Compound; Space group; Case; Functional; Computed E_gap [eV]; measured
MgPSn; P4/nmm, no. 129; -; HSE06; 0.00; -
xenotime-type LuO₄P; -; -; HSE06; 7.99; band gap = 8.3 eV
AlGeHSr; P3m1, no. 156; (0001) biaxial strain, ε = +1%; PBE; 0.62; -
HfN₄TaZr₂; P-6m2, no. 187; -; PW91; 0.00; -